Calculated properties

| compound | symmetry | functional | result |
|---|---|---|---|
| orthorhombic Pd4Cu5 | Immm | DFT (r2SCAN) | electrons per atom (filled shells, Pd 4d) 9.4; band centre from the Fermi level (filled shells, Pd 4d) -2.64 eV; electrons per atom (filled shells, Cu 3d) 9.8; band centre from the Fermi level (filled shells, Cu 3d) -2.37 eV |
| monoclinic C2H7FeO8P | P21/c | r2SCAN+U+rVV10 | electrons per atom (filled shells, Fe 3d) 6.2; band centre from the valence band top (filled shells, Fe 3d) -3.15 eV; electrons per atom (filled shells, H 1s) 0.4; band centre from the valence band top (filled shells, H 1s) -8.54 eV; electrons per atom (filled shells, C 2p) 2.2; band centre from the valence band top (filled shells, C 2p) -7.11 eV |
| tetragonal Ca2LaCu | P4mm | DFT (r2SCAN) | electrons per atom (filled shells, La 5d) 2.6; band centre from the Fermi level (filled shells, La 5d) -1.34 eV; electrons per atom (filled shells, La 4f) 0.1; band centre from the Fermi level (filled shells, La 4f) -1.25 eV; electrons per atom (filled shells, Cu 3d) 9.7; band centre from the Fermi level (filled shells, Cu 3d) -2.99 eV |
| K4CuAuSb2 | C2/m | r2SCAN+rVV10 | electrons per atom (filled shells, K 3p) 6.0; band centre from the valence band top (filled shells, K 3p) -14.73 eV; electrons per atom (filled shells, Cu 3d) 9.8; band centre from the valence band top (filled shells, Cu 3d) -1.83 eV; electrons per atom (filled shells, Au 5d) 9.8; band centre from the valence band top (filled shells, Au 5d) -3.76 eV |